The band of the Si-H stretch of SiH bonded to three Si (the highest in wavenumber of 3 such; one mode per cell) at the reacting site after the step Si-H* + Ir(acac)3 → Si-Ir(acac)2* + Hacac on H–Si(100)(2×1) with one Si–H bond per dimer atom (1.2 nm² surface cell) was studied in PBEsol (remark: not checked against measurements; the product may have lower forms), where its infrared intensity (per cell, field normal to the surface) equals 4.6 km/mol.